First-principles data

r2SCAN+rVV10 gives the etch step (*Ge)3GeBr + HF(g) → (*Ge)2GeBrF + *GeH (HF breaking the Ge-Ge back bond) on Ge(111) capped by a monolayer of H, one on each topmost Ge (1.25 nm² supercell) a Ge-F distance at the transition state (a bond that the reaction forms) of 1.99 Å, a Ge-H distance at the transition state (a bond that the reaction forms) of 1.74 Å, a F-H distance at the transition state (a bond that the reaction breaks) of 1.18 Å, a Ge-Ge distance at the transition state (a bond that the reaction breaks) of 3.10 Å and a lower bound on the transition state's imaginary frequency of 751 cm-1.